Calculated properties

Calculations on Im-3m Na(110) on Imma BaAg2(011) with r2SCAN+rVV10 yield a work of separation of 0.617 J/m2, a shortest nearest-neighbor distance across the interface of 3.04 Å and a work function of Na minus that of BaAg2 of 0.674 eV.
With r2SCAN+rVV10 with HSE06 band edges, we obtain for an Ag2SiS3 (001) [P2_1/c]/RuGe (100) [P2_13] heterostructure a valence band offset of Ag2SiS3 with respect to RuGe of -0.570 eV and a conduction band offset of Ag2SiS3 with respect to RuGe of 1.39 eV.